RPBE run on substitutional Zr on the Ni site at the Σ3 (111)[1-10] symmetric tilt grain boundary of CsCl-type NiAl, Γ = 1/0.57 atoms/nm² (remark: not checked against measurements) finished: E_seg,min (from a substitutional site in bulk NiAl, negative if bound) = -0.80 eV